Simulation summary

* 4H-SiC in P63mc, Cl on C's site next to Si on C's site, 4H polytype, charge +2, spin 1/2, on the hexagonal site of C and the quasi-cubic site of C, about Cs symmetry, nucleus: Si with 4 C at 1.88 to 1.92 Å and 1 Si at 2.62 Å, 2.62 Å from the atom with the most spin: PBEsol on HSE06 geometries N↑ − N↓ in the atom's Voronoi cell 0.049 electrons
* monoclinic HfO2, substitutional Be impurity at the Hf site (Be_Hf), charge -1, spin 1/2, about C1 symmetry, nucleus: Hf with 7 O at 2.02 to 2.34 Å, 2.11 Å from the atom with the most spin: r2SCAN on HSE06 geometries (remark: this charge is never the stable one) N↑ − N↓ in the atom's Voronoi cell -0.013 electrons